Computed values

formula & symmetry & system & functional & volume per atom [Å³ per atom] \\
\hline
tetragonal MoRuN & I-4m2, No. 119 & at 8 GPa & PET-OMat-S (machine-learned potential) & 11.5 \\
rhombohedral ordered Si0.5Sn0.5 & R3m, No. 160 & - & PET-OMat-S (machine-learned potential) & 28.0 \\
GaAl2N3 & Pm & +1% uniaxial strain along [010] & DFT (PBE) & 11.1 \\
monoclinic PdPt3SiGe3 & Pm, No. 6 & +1.6% biaxial strain in the (010) plane & DFT (PBEsol) & 16.0 \\